compound & case & method & integrated spin magnetization in the atom's Voronoi volume [electrons] \\
\hline
diamond cubic silicon & Mn interstitial next to substitutional B, charge 0, spin 2, about Cs symmetry, nucleus: Si with 4 Si at 2.35 to 2.42 Å and 1 Mn at 2.81 Å, 2.81 Å from the atom with the most spin, mean of 2 alike & DD-PBE0 on HSE06 geometries & -0.002 \\